Computed values

crystal & system & functional & remark & nuclear quadrupole coupling constant C_Q of ¹⁷O [MHz] \\
\hline
amorphous InGaZnO4 (cooled at 270 K/ps) & O atom (bonded to 1 In, 1 Ga and 1 Zn; 3.84 Å from the defect) at an O vacancy holding one H (charge +1; as H on metal; the missing O was bonded to 2 In and 2 Zn; nearest metals In at 1.9 Å, In at 2.4 Å, Zn at 2.8 Å, Zn at 2.8 Å and Zn at 3.0 Å) & LAK on r²SCAN geometries & such values missed their lab check; a learned potential made the glass & 4.09 \\